[r2SCAN] Pb2Hf7O16 (space group No. 148): shear elastic modulus = 85 GPa, modulus of elasticity = 223 GPa
[r2SCAN+U+rVV10] V2BrClF4 (space group No. 10): shear elastic modulus = 18 GPa, modulus of elasticity = 46 GPa
[r2SCAN] BaTi5N6 (space group No. 129): shear elastic modulus = 83 GPa, modulus of elasticity = 214 GPa
[r2SCAN] GaAlO2 (space group R-3m): shear elastic modulus = 134 GPa, modulus of elasticity = 320 GPa
[r2SCAN] LiMgPdSi (space group No. 216): shear elastic modulus = 45.1 GPa, modulus of elasticity = 117 GPa
[r2SCAN+rVV10] Bi6CdTe4 (space group No. 156): shear elastic modulus = 16 GPa, modulus of elasticity = 41 GPa
[PBEsol] YNi2CuZn2 (space group No. 65): shear elastic modulus = 59 GPa, modulus of elasticity = 154 GPa
[r2SCAN+rVV10] anti-ThCr2Si2-type La2BiO2: shear elastic modulus = 33 GPa, modulus of elasticity = 86 GPa
[PBEsol] TiReC2 (space group No. 194): shear elastic modulus = 165 GPa, modulus of elasticity = 426 GPa
[r2SCAN+rVV10] Ba2SrMgTe2S3 (space group No. 11): shear elastic modulus = 17 GPa, modulus of elasticity = 43 GPa
[r2SCAN] BaAgTeF (space group No. 129): shear elastic modulus = 18 GPa, modulus of elasticity = 47 GPa
[r2SCAN+U] Ba2Fe2GeO7 (space group P21): shear elastic modulus = 34 GPa, modulus of elasticity = 90 GPa
[r2SCAN] TiNi (space group No. 227), ISPIN = 1: shear elastic modulus = 57.1 GPa, modulus of elasticity = 154 GPa [expt.: TiNi (phase not stated): shear modulus 27 GPa (parent (austenite) phase); TiNi (phase not stated): Young's modulus 82 GPa]
[r2SCAN] ScAl14N15 (space group No. 36): shear elastic modulus = 122 GPa, modulus of elasticity = 306 GPa
[r2SCAN] Sc2CF2 (space group No. 12): shear elastic modulus = 27 GPa, modulus of elasticity = 72 GPa
[r2SCAN+U] BaCr2VO6 (space group No. 36): shear elastic modulus = 48 GPa, modulus of elasticity = 125 GPa
[r2SCAN] KYTe2 (space group No. 166): shear elastic modulus = 19 GPa, modulus of elasticity = 48 GPa
[r2SCAN] La2Au3In5 (space group No. 36): shear elastic modulus = 32 GPa, modulus of elasticity = 85 GPa
[r2SCAN] BaSr3In6Ga2Ge15 (space group No. 146): shear elastic modulus = 26 GPa, modulus of elasticity = 66 GPa
[r2SCAN] NbON (space group Pca21): shear elastic modulus = 111 GPa, modulus of elasticity = 287 GPa
[r2SCAN+rVV10] MgTeBr (space group P2/m): shear elastic modulus = 20 GPa, modulus of elasticity = 52 GPa
[r2SCAN+rVV10] AlIrSe3 (space group R-3): shear elastic modulus = 51 GPa, modulus of elasticity = 132 GPa
[r2SCAN+U] MoBO3 (space group No. 182): shear elastic modulus = 86 GPa, modulus of elasticity = 225 GPa
[r2SCAN+U] FeVO4 (space group No. 2): shear elastic modulus = 69 GPa, modulus of elasticity = 180 GPa